Ti2CN (I4_1/amd), F trapped at a vacancy of C, F next to 6 Ti, one N atom moved from its own site to a site of C
functional: DFT-r2SCAN
lowest of the three local vibrational mode energies of F (host atoms fixed): 31 meV
F LVM energy (middle of 3 modes, fixed host): 33 meV
ħω_max of the three F modes (fixed host): 35 meV

Ni2Al3 (P-3m1), point defect F(i), most stable site, F next to 2 Al, host Ni displaced off the lattice sites
functional: DFT-r2SCAN
lowest of the three local vibrational mode energies of F (host atoms fixed): 13 meV
F LVM energy (middle of 3 modes, fixed host): 42 meV
ħω_max of the three F modes (fixed host): 57 meV

TiTaN2 (I41/amd), F trapped at a vacancy of Ti, F next to 6 N and 2 Ta and 1 Ti
functional: DFT-r2SCAN
remark: the real crystal is probably full of vacancies, unlike this ideal one
lowest of the three local vibrational mode energies of F (host atoms fixed): 34 meV
F LVM energy (middle of 3 modes, fixed host): 58 meV
ħω_max of the three F modes (fixed host): 60 meV